{"compound": "(0001) face of beta-Si3N4 carrying 6.0 OH and 6.0 NH groups per square nanometer", "system": "etch step (*N)2(*NH)Si(OH) + HF(g) + H2O(g) → (*N)(*NH)SiF(OH) + *NH + H2O(g) (HF breaking the Si-N back bond (to *N), with H2O as the proton's relay), computational cell spanning 1.50 nm² in the surface plane", "method": "RPBE//r²SCAN+rVV10", "remark": "not checked against measurements; the surface is metastable, as it has a lower form", "E(slab with both reactants co-adsorbed) − E(slab) − ΣE(isolated molecules) [eV]": -0.59, "reaction energy ΔEr (free reactants → free products) [eV]": 0.69, "ΔEr for the most favorable site identified (isolated reactants → isolated products) [eV]": 0.01, "ΔE_rxn from isolated reactants to adsorbed products (before desorption) [eV]": 0.51}
{"compound": "α-cristobalite SiO2(101) surface with 4.9 OCH3 groups per nm²", "system": "etch step (*O)3Si(OCH3) + HF(g) + H2O(g) → (*O)3SiF + CH3OH(g) + H2O(g) (HF replacing OCH3, with H2O as the proton's relay), computational cell spanning 1.63 nm² in the surface plane", "method": "HSE06-D3(BJ)//r²SCAN+rVV10 with a ωB97M-V cluster correction", "remark": "not checked against measurements", "E(slab with both reactants co-adsorbed) − E(slab) − ΣE(isolated molecules) [eV]": -1.05, "reaction energy ΔEr (free reactants → free products) [eV]": -0.13, "ΔE_rxn from isolated reactants to adsorbed products (before desorption) [eV]": -0.29, "ΔE_des for removal of both gas-phase products [eV]": 0.16}